Crystal & Space group & Case & Theory & Remark & Result \\
\hline
tetragonal ordered HgSe0.2Te0.8 & I-4m2, no. 119 & - & Stillinger-Weber (force field) & - & volume per atom 32.5 Å³/atom \\
triclinic Ba2Ga2TaNbO10 & P-1, no. 2 & +2.4% (001) biaxial strain & r2SCAN & - & strain energy per atom 7.421 meV atom⁻¹; avg. in-plane stress (+ = tension) 3.449 GPa \\
orthorhombic Sc3AlSi2 & Immm, no. 71 & - & HSE06 & - & volume per atom 18.7 Å³/atom \\
trigonal Hf2SnSSe5 & P3m1, no. 156 & - & r2SCAN+rVV10 & - & computed direct gap E_g,dir 1.381 eV \\
OsRuAs4 & P2/m & - & PBEsol & - & compression modulus 177 GPa \\
tetragonal V3Ta2WC6 & P4mm, no. 99 & - & vdW-DF2 & - & DOS within ~0.4 eV of E_F 0.498 states/eV per atom \\
monoclinic Sc3Co6AlIn2 & C2/m, no. 12 & - & r2SCAN & without LO-TO splitting & maximum zone-center phonon frequency (no LO-TO splitting) 323 cm⁻¹ \\
cubic In3Li & Pm-3m, no. 221 & keeping the In3Ga lattice & PBEsol & - & directionally averaged bare plasma frequency 8.657 eV; ρ × λ (directional average) 8.437 10⁻¹⁶ Ω m² \\